Ruddlesden–Popper Sr3Ti2O7 in I4/mmm, Y on Ti's site by r2SCAN, against HSE06's band edges -> acceptor ionisation energy (E$_A$ − E$_V$) 0.73 eV, deepest defect level measured from the nearest band edge 0.73 eV